Al₅PAs₄ (No. 8), substitutional germanium impurity at the aluminum site (site 1 of 5), 1 in 15; HSE06 (remark: doubtful); net spin moment of the cell: 0.500 μB; largest spin moment on one atom: 0.064 μB
TiSiC₂ (No. 156), substitutional tantalum impurity at the titanium site (site 2 of 3), 1 in 9; GGA-PBE (remark: doubtful: the moment doesn't fit the electron count, so bands are partly filled on this k-mesh); net spin moment of the cell: 0.750 μB; largest spin moment on one atom: 0.089 μB
K₂BrCl (No. 123), neutral lithium in an interstitial position, 32-atom cell; r²SCAN (remark: doubtful); net spin moment of the cell: 0.001 μB; largest spin moment on one atom: 0.000 μB
GaAlAs₂ (No. 8), neutral arsenic vacancy defect (site 1 of 4), under -0.8% of biaxial strain in the (100) plane ({0001} on the underlying hexagonal axes), 32-atom cell; GGA-PBEsol (remark: doubtful); net spin moment of the cell: 0.104 μB; largest spin moment on one atom: 0.009 μB
SnGe₃Si₂N₈ (No. 6), substitutional aluminum impurity at the germanium site (site 1 of 3), 16.7% Al; LAK (remark: doubtful: the moment doesn't fit the electron count, so bands are partly filled on this k-mesh); net spin moment of the cell: 0.800 μB; largest spin moment on one atom: 0.247 μB
SnPtS₂Se₂ (No. 156), substitutional phosphorus impurity at the sulfur site (next to 3 Pt), 1 in 8; revTPSS (remark: doubtful: the moment doesn't fit the electron count, so bands are partly filled on this k-mesh); net spin moment of the cell: 0.667 μB; largest spin moment on one atom: 0.097 μB
Ba₃HfTi₂O₉ (No. 35), neutral oxygen vacancy defect (next to 1 Hf and 1 Ti), 30-atom cell; GGA-PBEsol (remark: doubtful: the moment doesn't fit the electron count, so bands are partly filled on this k-mesh); net spin moment of the cell: 1.054 μB; largest spin moment on one atom: 0.099 μB
Ga₂SeS (No. 187), substitutional zinc impurity at the gallium site (next to 1 Ga and 3 Se), 1 in 16; LDA (remark: doubtful); net spin moment of the cell: 0.183 μB; largest spin moment on one atom: 0.034 μB
LiAgO (No. 111), substitutional palladium impurity at the lithium site, 1 in 8; GGA-PBE (remark: doubtful: the moment doesn't fit the electron count, so bands are partly filled on this k-mesh); net spin moment of the cell: 0.500 μB; largest spin moment on one atom: 0.142 μB
α-hexaboron monoxide, substitutional nitrogen impurity at the oxygen site, 25% N; GGA-PBEsol (remark: doubtful: the moment doesn't fit the electron count, so bands are partly filled on this k-mesh); net spin moment of the cell: 0.899 μB; largest spin moment on one atom: 0.167 μB
Ga8Se5S3 (P3m1), P substituting for S (site 3 of 3), 1 in 9; rVV10 (remark: doubtful); net spin moment of the cell: 0.125 μB; largest spin moment on one atom: 0.028 μB
Ti₂CoNiSi₈ (No. 65), substitutional manganese impurity at the titanium site, 1 in 4; GGA-PBE (remark: doubtful); net spin moment of the cell: 0.000 μB; largest spin moment on one atom: 0.000 μB
2H-moly disulfide, substitutional bismuth impurity at the sulfur site, 1 in 16; revPBE; net spin moment of the cell: 0.990 μB; largest spin moment on one atom: 0.122 μB
LuSi₂NbO₈ (No. 119), substitutional iron impurity at the silicon site (site 1 of 2), 1 in 6; GGA-PBE (remark: doubtful); net spin moment of the cell: 4 μB
W₂S₃Se (No. 31), substitutional iodine impurity at the selenium site, 1 in 4; PBE+D3(BJ) (remark: doubtful); net spin moment of the cell: 0.170 μB; largest spin moment on one atom: 0.027 μB
LuAl₃O₆ (No. 146), neutral lutetium vacancy defect, 40-atom cell; r²SCAN+D4; net spin moment of the cell: 3 μB; largest spin moment on one atom: 0.571 μB
magnesium metavanadate (No. 12), neutral magnesium on the vanadium site, 27-atom cell; BLYP; net spin moment of the cell: 1 μB; largest spin moment on one atom: 0.899 μB
vanadium(IV) selenide, substitutional aluminum impurity at the vanadium site in a sheet, under +1.6% of biaxial strain in its plane, 1 in 12; GGA-PBEsol (remark: not the ground state; doubtful); net spin moment of the cell: 6.583 μB
TiV₃O₈ (No. 65), substitutional chlorine impurity at the oxygen site (site 3 of 3), 1 in 16; HSEsol; net spin moment of the cell: 7 μB; largest spin moment on one atom: 1.100 μB
GaAl₅P₆ (No. 8), neutral phosphorus vacancy defect (site 5 of 6), 36-atom cell; rSCAN (remark: doubtful: the moment doesn't fit the electron count, so bands are partly filled on this k-mesh); net spin moment of the cell: 0.789 μB; largest spin moment on one atom: 0.126 μB
Zr2PdNiSn2 (R3m), neutral Pd-on-Zr antisite (10-fold site), 24-atom cell; GGA-PBE (remark: doubtful); net spin moment of the cell: 0.439 μB; largest spin moment on one atom: 0.047 μB
LuFe₂ (No. 227), substitutional zinc impurity at the iron site, 1 in 16; GGA-PBEsol (remark: doubtful); net spin moment of the cell: 22.26 μB
HfSn₂S₅Se (No. 156), substitutional phosphorus impurity at the selenium site, 1 in 4; optB86b-vdW (remark: doubtful: the moment doesn't fit the electron count, so bands are partly filled on this k-mesh); net spin moment of the cell: 0.778 μB; largest spin moment on one atom: 0.154 μB
CaHF (F-43m), Y substituting for Ca, 1 in 8; LDA; net spin moment of the cell: 0.991 μB; largest spin moment on one atom: 0.219 μB
In₃Ga₃As₅Sb (No. 156), neutral arsenic vacancy defect (site 2 of 5), 48-atom cell; LDA (remark: doubtful: the moment doesn't fit the electron count, so bands are partly filled on this k-mesh); net spin moment of the cell: 0.555 μB; largest spin moment on one atom: 0.054 μB
Ruddlesden–Popper Sr₃Ti₂O₇ (No. 139), substitutional tantalum impurity at the titanium site, 1 in 4; GGA-PBE (remark: doubtful); net spin moment of the cell: 0.342 μB; largest spin moment on one atom: 0.202 μB
WMoS₃Se, substitutional scandium impurity at the molybdenum site in a sheet, 25% Sc; SCAN (remark: doubtful); net spin moment of the cell: 0.999 μB; largest spin moment on one atom: 0.361 μB
Mo₂S₂SeTe (No. 156), neutral selenium vacancy defect, 24-atom cell; rev-vdW-DF2 (remark: doubtful); net spin moment of the cell: 0.121 μB; largest spin moment on one atom: 0.037 μB
CdI2-type magnesium dibromide (No. 164), substitutional sulfur impurity at the bromine site, under -0.5% of biaxial strain in the (0001) plane, 1 in 18; vdW-DF-cx; net spin moment of the cell: 1 μB; largest spin moment on one atom: 0.684 μB
carbon, nitrogen at a substitutional site in a sheet, 1 in 32; HSE06 (remark: doubtful); net spin moment of the cell: 1 μB
K2NaCl3 (P-3m1), Se substituting for Cl (next to 6 K), 1 in 12; LDA; net spin moment of the cell: 1 μB; largest spin moment on one atom: 0.903 μB
Sr₂HfSnO₆ (No. 12), neutral strontium vacancy defect, 30-atom cell; r²SCAN+D3(BJ)-ATM; net spin moment of the cell: 1.999 μB; largest spin moment on one atom: 0.187 μB